Simulation summary

## bare amorphous InGaZnO4, Zn atom (bonded to 2 Cl, and to 2 O of the surface) of intact adsorbed ZnCl2, coverage 0.86 per nm²
r2SCAN+rVV10 results
remark: one small patch, and a learned potential made the glass
shortest bond length Zn-Cl: 2.24 Å
longest bond length Zn-Cl: 2.38 Å
shortest bond length Zn-O (to the surface): 1.91 Å
longest bond length Zn-O (to the surface): 2.07 Å
height above the adsorbate-free surface's top heavy atom: 0.0 Å